PET-OMat-S (machine-learned potential) gives SrZn2P (I-4m2) a Hill shear modulus of 14.96 GPa, a polycrystalline Young's modulus (Hill) of 40.79 GPa, an elastic stiffness coefficient c11 of 76.90 GPa, an elastic stiffness coefficient c12 of 46.12 GPa, an elastic stiffness coefficient c13 of 27.31 GPa and an elastic stiffness coefficient c33 of 92.66 GPa. HSE06 predicts that NaBeAs (#187) (using the NaBeP cell parameters) has a calculated lowest direct bandgap of 1.857 eV. r²SCAN+rVV10 gives ZrMoSe3Te (#156) (pressure: 4 GPa) a ΔV/V of -8.121 %. CHGNet 0.3.0 (machine-learned potential) gives NiCu2 (#164) (+0.75% [11-20] uniaxial strain) a lowest optical phonon frequency at Γ (imaginary shown as negative) of 77.05 cm-1. MS-B86bl gives Sr4HfPbO8 (P2/m) a volume per atom of 16 Å3/atom. PBEsol gives Hf2RuAl3 (#166) an elastic stiffness coefficient c33 of 290.1 GPa, an elastic stiffness coefficient c44 of 97.69 GPa, a direction-averaged ω_p of 3.732 eV, an in-plane Drude plasma frequency of 3.456 eV, a Drude plasma frequency for light polarized along c of 4.231 eV and a ρ × λ (directional average) of 12.34 10⁻¹⁶ Ω m². LDA gives InSnP (#216) a calculated energy gap of 0.0 eV. PBEsol predicts that SrAg2Ga (#166) (+1.6% [1-100] uniaxial strain) has a DOS near E_F (about ±0.2 eV) of 0.494 states/eV per atom, a mean carrier speed at the Fermi energy of 6.806 10⁵ m/s, a total energy per atom referenced to zero strain of 1.601 meV/atom and a uniaxial tensile stress (negative in compression) of 1.334 GPa. PBEsol predicts that TiMoN (#157) (remark: without LO-TO splitting) has a highest-frequency Γ mode without LO–TO splitting of 643 cm-1. SevenNet-l3i5 (machine-learned potential) predicts that SrLaAg2Si2 (#164) (remark: without LO-TO splitting) has a highest-frequency Γ mode without LO–TO splitting of 221 cm-1. DD-RSH-CAM predicts that CsRb2Ir3S6 (#8) (-1% isotropic strain within the (001) plane) has a calculated energy gap of 2.7 eV. r²SCAN+D3(BJ) gives ZnSb2S (#160) a theoretical density of 5.175 g cm⁻³, a ⟨d_NN⟩ of 2.569 Å, a unit cell dimension a of 3.963 Å, a lattice constant c of 24.13 Å and a mean S-site bond distance (CN = 3) of 2.321 Å. HSEsol predicts that MgRuGa (#63) has a calculated energy gap of 0.0 eV. PBEsol predicts that Na2CaGeCl6 (R3) (-2.25% biaxial strain in the (0001) plane) has a lowest optical phonon frequency at Γ (imaginary shown as negative) of 74.61 cm-1, a mean electronic dielectric constant ε_∞ of 3.357, a static refractive index n(0) averaged over directions of 1.832 and a n_e − n_o of 0.025. PBEsol gives CuY2ScN (#123) a B_0 of 97 GPa. MS0 predicts that Ti2AuB2 (#65) has a DOS near E_F (about ±0.2 eV) of 0.336 states/eV per atom.